Task: estimate the r2SCAN+D3 result for amorphous Ge36As19Se38.7Te6.3 (remark: a learned potential made the glass).
Answer: calculated gap without tail states 1.32 eV

Q: What does r2SCAN+rVV10 give for amorphous Ge42Sb26Te32 (remark: a learned potential made the glass)?
A: The mass density ρ$_m$ is 5.686 g/cm^3, the E is 35.8 GPa, the mean coordination number ⟨r⟩ is 3.18, the mean bond length ⟨d⟩ is 2.690 Å and the ΔE$_{form}$ is 0.0946 eV/atom.

Q: What does DFT (r2SCAN) give for a-Si$_{22.7}$Al$_{15.5}$O$_{48.2}$N$_{13.6}$ (remark: a learned potential made the glass)?
A: The energy of formation per atom is -2.516 eV/atom.

Task: estimate the r2SCAN with HSE06's shift result for amorphous Ge20Si10Se40Te30 (remark: a learned potential made the glass; this method failed a lab check: Tauc gap, between like materials).
Answer: calculated Tauc bandgap E$_g$ 1.08 eV

Q: What does r2SCAN with HSE06's shift give for amorphous Ge8Se59Te33 (remark: a learned potential made the glass)?
A: The real part of the refractive index at 1550 nm is 3.408.

Task: estimate the DFT (r2SCAN) result for a-Ga-Si-W-O (cation ratio Ga:Si:W = 51:29:20) (remark: a learned potential made the glass).
Answer: static dielectric constant 6.97

Q: What does r2SCAN+rVV10 give for amorphous Si21Sb15Te64 (remark: a learned potential made the glass)?
A: The mass density ρ$_m$ is 4.920 g/cm^3, the E is 18.2 GPa, the mean coordination number ⟨r⟩ is 2.64, the mean bond length ⟨d⟩ is 2.661 Å and the ΔE$_{form}$ is 0.0130 eV/atom.

Q: What does r2SCAN+rVV10 give for a-Se-Sb-Ag-Ge (20 at.% Sb, 15 at.% Ag and 15 at.% Ge, balance Se) (remark: a learned potential made the glass)?
A: The mass density ρ$_m$ is 5.636 g/cm^3, the E is 27.9 GPa, the mean coordination number ⟨r⟩ is 3.41, the mean bond length ⟨d⟩ is 2.635 Å and the ΔE$_{form}$ is -0.139 eV/atom.

Task: estimate the r2SCAN+rVV10 result for amorphous Si65Al35 oxide (remark: a learned potential made the glass).
Answer: mass density ρ$_m$ 2.412 g/cm^3, E 83.6 GPa, cation coordination number (mean) 4.07, mean bond length ⟨d⟩ 1.678 Å and ΔE$_{form}$ -3.00 eV/atom

Task: estimate the r2SCAN with HSE06's shift result for a-Se-Ge-Ga (36 at.% Ge and 9 at.% Ga, balance Se) (remark: a learned potential made the glass; this method failed a lab check: Tauc gap, between like materials).
Answer: calculated Tauc bandgap E$_g$ 1.27 eV

Task: estimate the hybrid DFT (HSE06) result for a-Se-As-Sb-Ga (24 at.% As, 22 at.% Sb and 11.5 at.% Ga, balance Se) (remark: a learned potential made the glass).
Answer: calculated gap without tail states 1.76 eV

Q: What does r2SCAN+rVV10 give for a-Zn-Ge-W-O (cation ratio Zn:Ge:W = 53:30:17) (remark: a learned potential made the glass)?
A: The mass density ρ$_m$ is 5.528 g/cm^3, the E is 64.3 GPa, the cation coordination number (mean) is 4.45, the mean bond length ⟨d⟩ is 1.892 Å and the ΔE$_{form}$ is -1.82 eV/atom.

Q: What does DFT (r2SCAN) give for a-Zn-W-Si-O (cation ratio Zn:W:Si = 72:15:13) (remark: a learned potential made the glass)?
A: The static dielectric constant is 12.8.

Task: estimate the r2SCAN with HSE06's shift result for a-Se-Te-Ge (25 at.% Te and 20 at.% Ge, balance Se) (remark: a learned potential made the glass; this method failed a lab check: Tauc gap, between like materials).
Answer: calculated Tauc bandgap E$_g$ 1.23 eV

Q: What does r2SCAN+rVV10 give for a-Ga-Si-W-Zn-O (cation ratio Ga:Si:W:Zn = 32:28:20:20) (remark: a learned potential made the glass)?
A: The mass density ρ$_m$ is 4.630 g/cm^3, the E is 61.3 GPa, the cation coordination number (mean) is 4.34, the mean bond length ⟨d⟩ is 1.818 Å and the ΔE$_{form}$ is -2.26 eV/atom.

Q: What does DFT (r2SCAN) give for amorphous La50Al31Si19 oxide (remark: a learned potential made the glass)?
A: The energy of formation per atom is -3.406 eV/atom.

Q: What does DFT (r2SCAN) give for a-Al$_{20.6}$Si$_{11.5}$Y$_{4.9}$B$_{4.1}$O$_{41.1}$N$_{17.6}$ (remark: a learned potential made the glass)?
A: The static dielectric constant is 8.47.

Task: estimate the r2SCAN+rVV10 result for amorphous C57B26N17 at 3.122 g/cm³ (remark: a learned potential made the glass).
Answer: E 608 GPa, mean coordination number ⟨r⟩ 3.73, mean bond length ⟨d⟩ 1.536 Å, ΔE$_{form}$ 0.191 eV/atom and scalar pressure 17 GPa

Q: What does DFT (r2SCAN) give for a-Hf$_{33.8}$Si$_{4.6}$O$_{30.8}$N$_{30.8}$ (remark: a learned potential made the glass)?
A: The static dielectric constant is 23.0.

Task: estimate the r2SCAN with HSE06's shift result for a-Al-Ba-B-O (cation ratio Al:Ba:B = 55:35:10) (remark: a learned potential made the glass).
Answer: calculated Tauc bandgap E$_g$ 5.22 eV and real part of the refractive index at 633 nm 1.694

Task: estimate the DFT (r2SCAN) result for a-Ge-Te-Se-Si (27 at.% Te, 24 at.% Se and 6 at.% Si, balance Ge) (remark: a learned potential made the glass).
Answer: static dielectric constant 22.4

Task: estimate the DFT (r2SCAN) result for amorphous Si37Y36Al27 oxide (remark: a learned potential made the glass).
Answer: energy of formation per atom -3.304 eV/atom

Task: estimate the r2SCAN+rVV10 result for a-Ta-Bi-Pb-O (cation ratio Ta:Bi:Pb = 68:26:6) (remark: a learned potential made the glass).
Answer: mass density ρ$_m$ 8.145 g/cm^3, E 77.0 GPa, cation coordination number (mean) 5.90, mean bond length ⟨d⟩ 2.112 Å and ΔE$_{form}$ -2.64 eV/atom

Q: What does DFT (r2SCAN) give for a-Se-Sb-Ge-S (28 at.% Sb, 10 at.% Ge and 5 at.% S, balance Se) (remark: a learned potential made the glass)?
A: The static dielectric constant is 18.0.